Calculated properties

formula	case	functional	remark	result
bis(N,N'-diisopropylacetamidinato)manganese adsorbed on α-cristobalite SiO2(101) with 4.9 single silanols per nm²	coverage 0.61 per nm², reacted: MnC16H36N4 (with H2 from the surface, on O), 2 Mn-N bonds opened	ωB97M-V//r²SCAN+rVV10	the same calculation in r2SCAN+rVV10 missed its lab check; other products may be lower	adsorption energy of the reacted state relative to the gas-phase molecule (negative if exothermic) -3.52 eV
adlayer of MoCp on Si-terminated hexagonal MoSi2(10-11)	periodic surface cell of 1.78 square nanometres	r²SCAN+rVV10//rev-vdW-DF2	not checked against measurements; at best metastable in rev-vdW-DF2; lies above a mixture of thinner and denser layers in rev-vdW-DF2; may be too high, as it was run without spin	adsorbate formation energy averaged over the layer, 2.2 nm⁻², with chemical potentials set by Mo(s), CH4(g) and H2(g) 4.99 eV
otherwise hydrogen-covered 4H-SiC(000-1)	reaction NH2* → NH2(g) (desorption of a radical) at a surface C atom, neighbouring C site occupied by H, cell area 0.98 nm²	HSE06-D3(BJ)//r²SCAN+rVV10	not checked against measurements	desorption energy, ΔE_des 3.52 eV
bare (111) face of copper	pyrrole adsorbed, cell footprint 0.88 nm², gas pressure set to 10 Pa	transition-state theory on r²SCAN+rVV10	-	log₁₀ of the equilibrium fractional surface coverage of the undissociated molecule at 250 °C, reactions excluded -3.8